First-principles data

| Compound | Case | Method | Remark | Result |
|---|---|---|---|---|
| oxygen vacancy (V_O) close to the interface between amorphous SiO$_{2}$ and amorphous InGaZnO$_{4}$ (model 2) | 5.4 Å into the amorphous SiO2 from interface 1, total charge 0, reaction: Si-Si + H2 → Si-H + H-Si | HSE06 + transition-state theory with a kT/h prefactor | one path at one site in one model; may include a change elsewhere in the stack; not checked against measurements | log10(k$_{forward}$ [s⁻¹]), ZPE included, at 125 °C -15.0; log10(k$_{forward}$ [s⁻¹]), ZPE included, at 400 °C -3.3; log10 of the reverse-reaction rate per second with zero-point vibrational energy correction, 125 °C -19.1; log10 of the reverse-reaction rate per second with zero-point vibrational energy correction, 400 °C -5.8 |
| Si dangling bond (backed by two Si and one O) near the interface of SiO2 on Si(001) (model 3) | 0.7 Å into the Si from interface 2, total charge 0, reaction: Si-H → bare Si + H in a nearby bond | HSE06 + transition-state theory with a kT/h prefactor | one path at one site in one model; this method missed its lab check | log10(k$_{forward}$ [s⁻¹]), ZPE included, at 125 °C -23.5; log10(k$_{forward}$ [s⁻¹]), ZPE included, at 400 °C -8.4; log10 of the reverse-reaction rate per second with zero-point vibrational energy correction, 125 °C 4.1; log10 of the reverse-reaction rate per second with zero-point vibrational energy correction, 400 °C 7.9 |
| near-interface Si dangling bond with three C back-bonds at SiO$_{2}$ on both polar faces of 4H-SiC, in model 3 | 0.6 Å into the 4H-SiC from interface 1, the Si face, (0001), of 4H-SiC against SiO2, total charge 0, reaction: Si• + H2 → Si-H + H | RPBE + transition-state theory with a kT/h prefactor | one path at one site in one model; the released atom ends up bonded, not free; the reactants have a lower arrangement; the same calculation in HSE06 missed its lab check | log10(k$_{forward}$ [s⁻¹]), ZPE included, at 125 °C 10.3; log10(k$_{forward}$ [s⁻¹]), ZPE included, at 400 °C 11.6 |
| SiO$_{2}$ on strained Si$_{0.75}$Ge$_{0.25}$(001), lattice-matched in-plane to Si | Si dangling bond (backed by two Si and one Ge, a centre of the Pb family) near the interface, 0.9 Å into the Si0.75Ge0.25 from interface 1, total charge 0, reaction: Si• + H2O → Si-OH + H | r2SCAN + transition-state theory with a kT/h prefactor | one path at one site in one model; the released atom ends up bonded, not free; not checked against measurements | log10(k$_{forward}$ [s⁻¹]), ZPE included, at 125 °C 2.9; log10(k$_{forward}$ [s⁻¹]), ZPE included, at 400 °C 7.2 |
| an O vacancy near the interface of orthorhombic HfO2(100) on amorphous SiO2 | 0.3 Å into the orthorhombic HfO2 from interface 1, total charge +1, reaction: H in the O vacancy → the vacancy + H on a nearby anion | r2SCAN + transition-state theory with a kT/h prefactor | one path at one site in one model; not checked against measurements | log10(k$_{forward}$ [s⁻¹]), ZPE included, at 125 °C -1.7; log10(k$_{forward}$ [s⁻¹]), ZPE included, at 400 °C 4.5; log10 of the reverse-reaction rate per second with zero-point vibrational energy correction, 125 °C 6.5; log10 of the reverse-reaction rate per second with zero-point vibrational energy correction, 400 °C 9.3 |
| Si$_{2}$N$_{2}$O/Si(001) interface | Si dangling bond (backed by three Si, a centre of the Pb family) near the interface, 0.8 Å into the Si from interface 1, total charge 0, reaction: Si-H + H′2 → Si-H′ + HH′ | HSE06 + transition-state theory with a kT/h prefactor | one path at one site in one model; this method missed its lab check | log10(k$_{forward}$ [s⁻¹]), ZPE included, at 125 °C -16.9; log10(k$_{forward}$ [s⁻¹]), ZPE included, at 400 °C -4.5; log10 of the reverse-reaction rate per second with zero-point vibrational energy correction, 125 °C -18.2; log10 of the reverse-reaction rate per second with zero-point vibrational energy correction, 400 °C -5.2 |
| Si dangling bond (back-bonded to two Ge and one O) near the HfO$_{2}$/SiO$_{2}$/Si$_{0.75}$Ge$_{0.25}$(001) interface with Si$_{0.75}$Ge$_{0.25}$ strained to Si | 0.4 Å into the Si0.75Ge0.25 from interface 4, the lower (001) face of Si0.75Ge0.25 against SiO2, total charge 0, reaction: among the atoms of Si-Cl + H2O, a step that breaks Si-Cl and forms Si-O, Hf-Cl and Cl-H | HSE06 + transition-state theory with a kT/h prefactor | one path at one site in one model; a more direct path may be much lower; the reactants have a lower arrangement; not checked against measurements | log10(k$_{forward}$ [s⁻¹]), ZPE included, at 125 °C 8.6; log10(k$_{forward}$ [s⁻¹]), ZPE included, at 400 °C 10.6 |
| a regular O atom near the interface of amorphous HfO2 on amorphous InGaZn4O7 | 2.7 Å into the amorphous InGaZn4O7 from interface 1, total charge +1, reaction: O-H → H on another O, sought towards the channel's middle | r2SCAN + transition-state theory with a kT/h prefactor | one path at one site in one model; not checked against measurements | log10(k$_{forward}$ [s⁻¹]), ZPE included, at 125 °C 9.6; log10(k$_{forward}$ [s⁻¹]), ZPE included, at 400 °C 11.2; log10 of the reverse-reaction rate per second with zero-point vibrational energy correction, 125 °C 10.1; log10 of the reverse-reaction rate per second with zero-point vibrational energy correction, 400 °C 11.5 |
| O vacancy in the interfacial region of orthorhombic Hf$_{0.5}$Zr$_{0.5}$O$_{2}$(100) on amorphous SiO$_{2}$ | 1.8 Å into the amorphous SiO2 from interface 1, total charge 0, reaction: Si-Si + H2 → Si-H + H-Si | HSE06 + transition-state theory with a kT/h prefactor | one path at one site in one model; may include a change elsewhere in the stack; not checked against measurements | log10(k$_{forward}$ [s⁻¹]), ZPE included, at 125 °C -17.1; log10(k$_{forward}$ [s⁻¹]), ZPE included, at 400 °C -4.6 |
| a Si dangling bond (backed by three N) near the interface of Si3N4 on the polar faces of GaN | 5.1 Å into the amorphous Si3N4 from interface 2, the N face, (000-1), of GaN against Si3N4, total charge 0, reaction: among the atoms of Si-H + NH3, a step that breaks Si-H, Si-H and N-H and forms Si-H, Si-H and H-N | HSE06 + transition-state theory with a kT/h prefactor | one path at one site in one model; a more direct path may be much lower; not checked against measurements | log10(k$_{forward}$ [s⁻¹]), ZPE included, at 125 °C -9.6; log10(k$_{forward}$ [s⁻¹]), ZPE included, at 400 °C -0.2; log10 of the reverse-reaction rate per second with zero-point vibrational energy correction, 125 °C -9.6; log10 of the reverse-reaction rate per second with zero-point vibrational energy correction, 400 °C -0.2 |